Q: What does r2SCAN+U+rVV10 give for alpha-vanadium oxysulfate (P4/n, No. 85) (remark: the magnetic order is undecided)?
A: The largest atomic moment is 0.73 μB, the magnetisation is 0.15 T and the lead of parallel spins over the best other order is 0.0 meV per magnetic atom.

Q: What does DFT-r2SCAN give for Bi5O12Ru2 (C2/m, No. 12)?
A: The largest atomic moment is 1.24 μB, the magnetisation is 0.00 T and the lead of parallel spins over the best other order is -76 meV per magnetic atom.